Calculated properties

Calculations on Ti(NH2)Cl4 adsorbed on N/Ti-terminated TiN(100) with rev-vdW-DF2 (remark: this method missed its lab check) yield a formation energy ΔE<sub>f</sub> with respect to solid titanium and gaseous HCl, NH<sub>3</sub> and H<sub>2</sub> of -8.96 eV.
Calculations on charge-compensated Ba-doped tetragonal ZrO<sub>2</sub> (P42/nmc) with Ba on 9.38% of cation sites and vacancies on 4.69% of O sites (stress-free, one quasi-random Zr29Ba3O61 cell) with r2SCAN+rVV10 (remark: not checked against measurements; the tetragonal cell is distorted, and is tetragonal only on average) yield a shortest pseudocubic lattice parameter of 5.154 angstrom, an intermediate pseudocubic lattice parameter of 5.177 angstrom and a longest edge of the pseudocubic cell of 5.210 angstrom.
With r²SCAN, we obtain for SiC/Al(111) interface with fcc Al and a thin melt-quenched SiC layer (layer of 43 atoms per nm², mean of 2 samples, 111 Å² surface cell) (remark: a learned potential made the layer) a mean Al-C bond length at the interface with the substrate, added-atom bonds only of 2.04 angstrom and a mean Al-Si bond length at the interface with the substrate, added-atom bonds only of 2.63 angstrom.
Calculations on a C atom (bonded to H and 2 C; one of 4 alike) of intact adsorbed MgCp2 on clean Cu(111) (coverage 1.14 per nm²) with r2SCAN+rVV10 (remark: partly dissociated, with a bond stretched by over 18%; at best metastable, as a reacted form is lower) yield a C–H bond length of 1.08 angstrom, a minimum bond distance r<sub>min</sub>(C–C) of 1.40 angstrom, a largest bond length d(C–C) of 1.42 angstrom and a height h above the top non-H atom of the adsorbate-free slab of 3.0 angstrom.